Calculated properties

Crystal, Space group, Case, Method, Remark, Result
Ni3Si, Pm-3m, Mn on Ni's site, optB86b-vdW on r2SCAN geometries, not checked against measurements, solution energy of Mn relative to bulk Mn and bulk Ni 0.44 eV
"Si dangling bond (backed by three N) with the Si replaced by Sb, near the interface of Si3N4 on the polar faces of Al0.25Ga0.75N", -, depth 5.1 Å in a-Si3N4 from interface 2 with the N face (000-1) of Al0.25Ga0.75N, TASK, one site in one model; the same calculation in HSE06 missed its lab check, thermodynamic charge transition level ε(-1/-2) referenced to the Al0.25Ga0.75N valence band maximum 3.33 eV
wurtzite AlN, P63mc, "Ga on Al's site next to a vacancy of N, net spin 1 μB at charge 0 and 0 μB at charge -1, in a metastable form at charge 0", r²SCAN, this method missed its lab check, charge-state transition level (0/-) referenced to the VBM 3.94 eV; charge-state transition level (0/-) under the CBM 0.97 eV
the reaction Ni(tmeda)Cl2* → NiCl2* + tmeda* on Ni/Si-terminated NiSi(111) precovered with 7.8 Ni per nm², -, "1.54 nm² cell, tmeda: tetramethylethylenediamine", harmonic transition-state theory on RPBE//rev-vdW-DF2, "an adsorbed state may be short-lived; it may split as it lands; the path may rise further; only an estimate, as no saddle converged; may be too fast, as any rise to the separated fragments isn't counted; may be bound too weakly, as this method favours another spin", log10 of the forward rate constant in s⁻¹ at 200 °C 7.1; log10 of the forward rate constant in s⁻¹ at 300 °C 8.0; log10 of the forward rate constant in s⁻¹ at 400 °C 8.5
MgZnO2, Pmc21, "Pt on Mg's site, an ordered alloy", r²SCAN, this charge state isn't settled, "Pt–O nearest-neighbour bond length for charge +1 2.08 Å; Pt off-site displacement, q = +1 0.09 Å; Pt–O nearest-neighbour bond length for charge 0 2.02 Å; Pt off-site displacement, q = 0 0.52 Å"
4H-silicon carbide, P6_3mc, "Zn interstitial (Zn_i), 4H, q = +2", r2SCAN + T-matrix, not checked against measurements; the defect's scattering is probably a little low; a charged defect's resonance can depend on the cell's size, "f_res,min from the phonon scattering phase shifts, sharp or broad resonance 5.3 THz"
"TS2 (Ge–O bond cleavage, SiGe model cluster Ge(SiH3)3-OH, aqueous F⁻ etchant)", -, "3 further explicit waters, etchant at 1 mol/L, associative path; at this point: H transfer", B3LYP-D4/C-PCM, -, Ge(central)–O(leaving) bond length 2.318 Å; absolute value of the imaginary frequency 336 1/cm
amorphous SiO2 with 4.1 OH per nm², -, "band of the bend of OH bonded to Si (mixed with the motion of the slab's own bonds; the lower in wavenumber of 2 such; one mode per cell) at the reacting site before the step O-H* + SiPh(OMe)3 → O-SiPh(OMe)2* + MeOH, 1.5 nm² cell", PBEsol, "such values missed their lab check in r2SCAN+rVV10; one small patch, and a learned potential made the glass; less sure, as it couples to atoms that were held", harmonic vibrational wavenumber ν̃ 812 1/cm
otherwise H-covered Si(110), -, "reaction Ga(CH3)2* + H* → GaCH3* + CH4(g) (elimination from an adsorbed fragment; the group's CH3 leaves with the other site's H) at two bonded surface atoms (Ge-Ga(CH3)2 and Ge-H), 1.25 nm² cell", r2SCAN+rVV10, -, "surface-normal dipole of the simulation cell at the TS minus that of the surface before reaction (positive outwards) 0.30 e Å; Hirshfeld atomic charge q of the Ge reaction center at the transition state -0.05 e; Hirshfeld atomic charge q of the H reaction center at the transition state 0.00 e; Hirshfeld atomic charge q of the Ga reaction center at the transition state 0.37 e; Hirshfeld atomic charge q of the C reaction center at the transition state -0.18 e; reaction-induced change in the cell's outward surface dipole, with any gaseous byproduct removed, relative to the surface before the step 0.22 e Å"
diffusion of the Si self-interstitial along the (211) twin boundary in C11b WSi2, -, -, RPBE, not checked against measurements, energy change on moving the defect from bulk WSi2 to the boundary (negative if energetically favourable) -3.81 eV
gas-phase abstraction Ti(N(CH3)2)2Cl2 + SiH3 → Ti(N(CH3)2)2Cl + SiH3Cl, -, -, ωB97M-V//ωB97X-D3(BJ), -, κ_Eck at 100 °C for the highest-lying TS 1; κ_Eck at 200 °C for the highest-lying TS 1; κ_Eck at 300 °C for the highest-lying TS 1; κ_Eck at 400 °C for the highest-lying TS 1
Ru2Al3, I4/mmm, "free-standing 1.31 nm thick (110) film, at 300 K, for charge transport in the [1-10] direction in a slab of 6 atomic planes", RPBE on rescaled r2SCAN geometries, not checked against measurements, ballistic conductance divided by width (Gb/W) 8.16 G₀/nm; ballistic electrical conductance divided by cross-section area 0.478 ×10¹⁵ S/m²; ballistic conductance per unit area relative to bulk 0.954; conductivity relative to bulk at the same constant relaxation time 0.602
reaction Ru(dmbd)(CO)3* → Ru(dmbd)(CO)2* + CO* on Al-terminated RuAl(100) precovered with 22.3 Ru per nm², -, "1.61 nm² cell, dmbd: 2,3-dimethylbutadiene", rev-vdW-DF2, this method missed its lab check on clean surfaces' barriers; the search may have missed a lower arrangement of the layer, TS energy vs. gas-phase reactant -5.24 eV
the reaction MoI* → Mo* + I* on Si-terminated Mo3Si(110) precovered with 11.8 Si per nm², -, 1.35 nm² cell, RPBE//rev-vdW-DF2, "the barrier may be too high, as the path starts above the reactants' lowest state; the surface itself rearranges", "change in apparent activation energy relative to the clean surface, both measured from the gas phase -0.86 eV"
amorphous In-Ga-Zn oxide (In:Ga:Zn = 1:3:6), -, "O atom (neighbours Ga at 1.88 Å (which has 4 O), Zn at 2.06 Å (4 O), Zn at 2.09 Å (4 O), In at 2.17 Å (5 O); 2.38 Å from the defect) at an O vacancy (charge +2; the missing O was bonded to 1 Ga and 3 Zn; nearest metals Zn at 2.2 Å, Ga at 2.3 Å, Zn at 2.5 Å, Zn at 2.6 Å and Ga at 3.1 Å), 1 eV broadening, energy scale calibrated to ZnO's measured peak", LAK with a full core hole on r2SCAN geometries, such values missed their lab check; a learned potential made the glass; includes a lasting rearrangement of the glass, O K-edge onset energy (σ = 0.25 Mb) 532.25 eV; O K-edge absorption centroid position in the 528–548 eV window 538.53 eV; position of the 1st of 4 absorption peaks at the O K edge 533.7 eV; absorption peak position E_peak at the O K edge (peak 2 of 4) 537.4 eV; O K-edge absorption peak energy (3rd of 4 peaks) 541.4 eV; O K-edge XAS peak position (4th of 4 peaks) 546.0 eV
Pd2Si, P-62m, "free-standing 1.68 nm thick (10-10) film, 21 atomic layers, both faces Pd-terminated and cut 0.34 Å above the next Si layer, 300 K, current along [1-210]", PBEsol + non-self-consistent spin-orbit coupling on rescaled r2SCAN geometries, not checked against measurements, ballistic conductance divided by width (Gb/W) 5.66 G₀/nm; ballistic electrical conductance divided by cross-section area 0.262 ×10¹⁵ S/m²; ballistic conductance per unit area relative to bulk 0.749; conductivity relative to bulk at the same constant relaxation time 0.531